Simulation summary

cobalt mononitride (space group Fm-3m) by r²SCAN => density 7.694 g/cm³, mean distance to the nearest neighbour 1.989 Å, lattice constant a 3.978 Å, mean distance from the Co site to its 6 nearest neighbours 1.989 Å